First-principles data

Calculations on a two-dimensional structure of As2Br2TaV (isotropic in-plane strain of +1%) with DFT-PBEsol (remark: doubtful) yield a work function φ of 3.98 eV.
Calculations on an atomically thin sheet of AsVSe<sub>4</sub> with DFT-PBEsol (remark: doubtful) yield a work function φ of 5.21 eV.
Calculations on an atomically thin sheet of CdNiTiTe<sub>4</sub> with DFT-r2SCAN (remark: doubtful) yield a work function φ of 4.86 eV.
With DFT-r2SCAN, we obtain for an atomically thin sheet of TaNb<sub>2</sub>Te<sub>6</sub> a work function φ of 4.76 eV.
Calculations on an atomically thin sheet of C (biaxial in-plane strain ε = +2%) with DFT-r2SCAN yield a work function φ of 4.45 eV.
Calculations on an atomically thin sheet of Cd<sub>2</sub>BiI with rSCAN (remark: doubtful) yield a work function φ of 4.10 eV.
Calculations on an atomically thin sheet of TaS<sub>2</sub> (biaxial in-plane strain ε = +1.5%) with DFT-PBE yield a work function φ of 6.02 eV.
With DFT-PBE, we obtain for an atomically thin sheet of CuO (cell parameters taken from SnO) a work function φ of 4.51 eV.